DFT results

scheelite-type SrMoO4, Cd dopant on a Mo site, substituted fraction x = 1/4 by HSE12 -> calculated HOMO-LUMO energy gap ΔE_HL 3.823 eV, total magnetic moment per cell 4 μ_B, highest spin magnetic moment among all atomic sites 0.746 μ_B
ScHfIrCo [F-43m], (110) surface, 6.7 Å film by DFT-r2SCAN -> DOS within ~0.2 eV of E_F 0.636 states/eV per atom, spin polarization near the Fermi level -5.75 %, highest spin magnetic moment among all atomic sites 1.500 μ_B
Ti4CoZn3 [P4/mmm] by DFT-r2SCAN -> formation enthalpy -0.23 eV atom⁻¹
GeCSi6 [Cmm2] by DFT-PBEsol (remark: doubtful: the cell and its end members may not have kept one structure) -> ΔH_mix relative to GeSi3 (Cmme) and CSi3 (Cmme) -83.09 meV atom⁻¹
SrPbSe2 [R-3m] by DFT-PBEsol -> lowest zone-centre optic mode frequency (negative when imaginary) 56.15 cm⁻¹, ε_∞ (isotropic average) 8.581, long-wavelength refractive index n_∞ averaged over polarisation directions 2.929
ZnAl2O4 spinel [Fd-3m], P substituting for O, 1 in 16 by DFT-r2SCAN -> lattice constant a 8.229 angstrom, average distance from the impurity site to the 4 nearest atoms 2.262 angstrom, per-atom volume change ΔV/V_0 5.651 %
Ca8As5Se [I-4], neutral vacant Ca site (site 1 of 2), 28 atoms per supercell by DFT-PBEsol -> DOS within ~0.4 eV of E_F 0.436 states/eV per atom
Y8SiSe3S4 [R-3m], neutral native Y interstitial, 32-atom simulation cell, with respect to the elemental phases by r2SCAN+D3(BJ)-ATM -> defect formation enthalpy ΔH_f 5.86 eV
Mg5Rh6Bi, thin (010)-oriented layer, ≈13-Å-thick layer, film plane {110} in the underlying cubic frame by DFT-HSE06 -> DOS within ~0.2 eV of E_F 0.304 states/eV per atom
BaAuGe [P213] by DFT-PBEsol -> DOS within ~0.4 eV of E_F 0.480 states/eV per atom
La3ZrSb5 [P6_3/mcm], neutral vacant La site, 36 atoms per supercell by DFT-HSE06 -> DOS within ~0.4 eV of E_F 0.354 states/eV per atom
Hf3Ru2Pd [P4/mmm] by DFT-r2SCAN -> formation enthalpy -0.76 eV atom⁻¹